Calculated properties

Crystal	Symmetry	Case	Theory	Remark	Result
Pt7NiGe4Si4	Pm	+1.5% biaxial strain in the (001) plane	SCAN	-	mean density of states in a window of roughly ±0.4 eV centred on EF 0.268 states/eV per atom
Hf3WSi2	C2	-	optB88-vdW	doubtful: it includes the strain energy of another functional's geometry	enthalpy of formation -0.51 eV/atom
NaCrO2	C2/m	-1.5% biaxial strain in the (001) plane	LDA	-	total magnetic moment per atom 0.00 Bohr magnetons per atom
Si2CrMo2N5	R3m	-	PET-OMat-S (machine-learned potential)	not the ground state	average volume per atom 9.0 Å³/atom
Al4O5	Cmcm	at 10 GPa	PBE	-	theoretical bandgap energy 0.96 eV
AgP2BiSe6	-	2D sheet	PBE	doubtful	electron affinity 4.27 eV
RuRh	C2/m	-	PBEsol	-	mean density of states in a window of roughly ±0.2 eV centred on EF 1.131 states/eV per atom; ⟨vF⟩ 5.121 10⁵ m/s; direction-averaged Drude plasma frequency 8.695 eV; mean ρ0 × λ over crystal directions 4.080 10⁻¹⁶ Ω m²
WMo3Se2Te6	Imm2	-	rVV10	-	cell parameter a 3.536 Å; lattice parameter b 28.18 Å; length of lattice vector c 6.113 Å; D_calc 7.605 g/cm^3; mean NN distance 2.702 Å